## Pb$_{2}$HgCrO$_{6}$ (lead mercury chromium oxide) (space group P-1), (001) face, terminated by O over PbO, from the bulk band edges
HSE06 hybrid DFT results
VBM depth below vacuum: 6.95 eV

## ordered Cd$_{0.25}$Zn$_{0.75}$Se (space group Amm2), (010) face, terminated by Se over 2 Zn, from the bulk band edges
r2SCAN+rVV10 results
VBM depth below vacuum: 5.90 eV

## Ba2LaSbO6 (space group R-3), K on Ba's site
r2SCAN with HSE06 band edges results
luminescence band width at 300 K for capture of an electron by the defect with charge 0: 0.71 eV

## tetragonal SiS2 (space group I-42d), P on Si's site
r2SCAN with HSE06 band edges results
zero-phonon line for hole capture in charge state 0: 2.66 eV
reorganisation energy λ for hole capture by a centre of charge 0: 1.16 eV
mean phonon energy ħω for hole capture at q = 0: 33 meV
S (Huang–Rhys, lower bound) for h⁺ capture at q = 0: 35.1
classical energy barrier for hole capture by multiphonon emission at charge 0: 0.48 eV
PL peak position for radiative hole capture by the 0 charge state: 1.50 eV

## Sr4Se3S (space group P4/mmm), Cr on Sr's site, site 2h at 0.5 0.5 0.25
r2SCAN+rVV10 with HSE06 band edges results
(+1/0) donor level above the valence band: 1.34 eV
(+1/0) donor level below the conduction band: 1.76 eV
(0/-1) acceptor level above the valence band: 2.37 eV
(0/-1) acceptor level below the conduction band: 0.73 eV

## BrGdHN (space group P6$_{3}$mc)
r2SCAN+rVV10 results
mean atomic volume: 17.5 Å^3/atom

## Ba$_{2}$SrTi$_{3}$O$_{9}$ (barium strontium titanium oxide) (space group Cmm2), (110) face, terminated by half a layer of SrO over TiO$_{2}$
r2SCAN meta-GGA results
mean tensile surface stress (τ$_{11}$ + τ$_{22}$)/2: -0.5 N/m

## tetradymite-type Bi$_{2}$SeTe$_{2}$ (space group R-3m), Te vacancy ($\mathrm{V_{Te}}$)
r2SCAN+rVV10 with HSE06 band edges results
remark: further charges may be stable
(+2/0) transition level above the valence band: 0.53 eV
(+2/0) transition level below the conduction band: 0.18 eV

## alpha-Al$_{2}$O$_{3}$, C–vacancy complex ($\mathrm{C_{Al}}$–$\mathrm{V_{O}}$)
r2SCAN meta-GGA results
remark: C_Al–v_O can rearrange into a lower defect
pair binding energy (($\mathrm{C_{Al}}$-$\mathrm{V_{O}}$)$^{+1}$ formed from $\mathrm{C_{Al}}^{+1}$ + $\mathrm{V_{O}}^{0}$, energy cost of separating the pair): 2.12 eV

## garnet Al$_{5}$O$_{12}$Y$_{3}$, $\mathrm{Be_{i}}$ diffusion, 2+ charge state
r2SCAN meta-GGA results
ΔE$_{m}$ for 3D migration: 1.00 eV

## Ba$_{2}$SrO$_{3}$ (barium strontium oxide) (space group Immm), Cl substituting for O ($\mathrm{Cl_{O}}$), Wyckoff position 4j (0.5, 0, 0.15)
r2SCAN with HSE06 band edges results
remark: further charges may be stable
(+1/0) donor level above the valence band: 3.54 eV
(+1/0) donor level below the conduction band: 0.00 eV

## EuCr$_{2}$As$_{2}$ (europium chromium arsenide) (space group I4/mmm)
r2SCAN meta-GGA results
E$_{form}$: -0.72 eV atom⁻¹